Simulation summary

r2SCAN+U run on tetragonal calcium magnesium iron oxide CaMg30FeO32 in #123 finished: volume = 9.5 Å³ per atom
r2SCAN meta-GGA run on tetragonal CaLa2GeN in #123 finished: average imaginary part of the interband relative permittivity (800–2500 nm) = 9.5
r2SCAN meta-GGA run on tetragonal lithium silver fluoride LiAg4F5 in #79 finished: effective mass of electrons in the (001) plane = 0.54 m0, conduction-band effective mass along c = 1.2 m0
r2SCAN meta-GGA run on monoclinic strontium indium germanide Sr4In5Ge2 in #10 finished: electronic DOS at the Fermi energy = 0.45 per eV per atom
r2SCAN meta-GGA run on monoclinic intermetallic Sc3Ag2Ga4 in #12 finished: bulk modulus B0 = 91 GPa
r2SCAN meta-GGA run on TiCu5Sn2 in P4/mmm finished: number of 3d electrons per titanium atom in filled states = 3.1, occupied Ti 3d band center relative to the Fermi level = -1.83 eV, number of 3d electrons per copper atom in filled states = 9.8, occupied Cu 3d band center relative to the Fermi level = -3.55 eV, number of 5s electrons per tin atom in filled states = 1.4, occupied Sn 5s band center relative to the Fermi level = -8.70 eV
r2SCAN meta-GGA run on orthorhombic palladium gallium germanide Pd14GaGe in #38 finished: ρ × λ (worst axis) = 14.6 ×10⁻¹⁶ Ω m²
r2SCAN meta-GGA run on tetragonal intermetallic Fe3Ni2 in #123 finished: normalized volume derivative of the magnetic moment, (V/M)(dM/dV) = 0.57, bulk modulus = 187 GPa; vs experimental value: Fe0.60Ni0.40 (alloy, Fm-3m): bulk modulus 129 GPa (paramagnetic-state modulus)
r2SCAN meta-GGA run on RbBa4F10 in I4/mmm finished: average Bader volume of Rb = 25.5 Å3, average Bader volume of Ba = 24.2 Å3, average Bader volume of F = 17.0 Å3
HSE06 hybrid DFT run on orthorhombic Rb3(O2)2F in #71 finished: magnitude of the largest O magnetic moment within atomic spheres = 0.34 μB
r2SCAN meta-GGA run on trigonal yttrium scandium copper germanide YScCu2Ge2 in #164 finished: electronic DOS at the Fermi energy = 0.29 per eV per atom
r2SCAN meta-GGA run on Nb3O7F in Cmmm finished: density = 5.12 g/cm³; vs experimental value: density 4.37 g/cm³ (orthorhombic, calculated from X-ray cell)
r2SCAN meta-GGA run on monoclinic intermetallic Ag4Zn5Ga2 in #12 finished: minimum Zn–Ga interatomic distance = 2.53 Å, minimum Ag–Zn interatomic distance = 2.62 Å, minimum Ag–Ga interatomic distance = 2.67 Å
r2SCAN meta-GGA run on cubic intermetallic TiAuIn in #216 finished: C11 = 164 GPa, C12 = 95.2 GPa, C44 = 58.2 GPa
r2SCAN meta-GGA run on tetragonal yttrium platinum gold germanide Y2Pt3AuGe4 in #115 finished: total DOS at the Fermi energy calculated with SOC = 0.43 per eV per atom
r2SCAN+U run on LTO Nd2NiO4 finished: shear modulus μ = 74.5 GPa, modulus of elasticity = 193 GPa, Poisson coefficient = 0.29, density = 7.44 g/cm³, bulk modulus = 153 GPa, universal anisotropic index = 0.32